At the r2SCAN level, calcium substituting for gallium in monoclinic ordered Ga0.125Al0.875N (space group Cm, no. 8) (ordered alloy) shows a d_min(Ca–N), q = 0 of 2.18 angstrom, a displacement of Ca from the lattice site in charge state 0 of 0.14 angstrom, a d_min(Ca–N), q = -1 of 2.20 angstrom and a displacement of Ca from the lattice site in charge state -1 of 0.04 angstrom.
At the r2SCAN level, Ca on Al's site in Al7BN8 (space group Cm) (an ordered alloy, on the 4b site with 4 N neighbours at a mean 1.90 Å) (remark: this charge state isn't settled) shows a d_min(Ca–N), q = +2 of 2.18 angstrom, a displacement of Ca from the lattice site in charge state +2 of 0.91 angstrom, a d_min(Ca–N), q = 0 of 2.15 angstrom, a displacement of Ca from the lattice site in charge state 0 of 0.16 angstrom, a d_min(Ca–N), q = -1 of 2.17 angstrom and a displacement of Ca from the lattice site in charge state -1 of 0.06 angstrom.